[PW91] Pb₃Se₂Te (010) surface (space group C2/m), 20.2 Å film: ionization potential = 4.70 eV
[r²SCAN] Au, (001) film, about 12 Å thick, with Nb for the outermost Au: calculated band gap = 0.00 eV
[GGA-PBEsol] GeSiTi (001) surface (space group C2/c), 10.8 Å film: work function = 3.97 eV
[GGA-PBEsol] Al3As2Sb (space group I-4m2): lattice constant a = 4.133 Å, lattice constant c = 17.52 Å
[PET-OMat-S (machine-learned potential)] GaInO₃ (space group P6₃/mmc), germanium substitutional on gallium (GeGa), 1 in 6: substitution energy = 1.35 eV
[GGA-PBE] Ni₅Pt (110) surface (space group Pmmm), 6.3 Å film: surface energy = 1.76 J/m2
[revTPSS] MoOS₃W (space group Amm2): density of states within about 0.4 eV of the Fermi level = 0.549 states/eV per atom
[GGA-PBEsol] Sc2V (space group P-6m2), (11-20) surface, 11.7 Å film: mean distance to the nearest neighbour = 2.768 Å, distance between the film's outermost nuclei = 9.549 Å, shortest distance between two atoms = 2.625 Å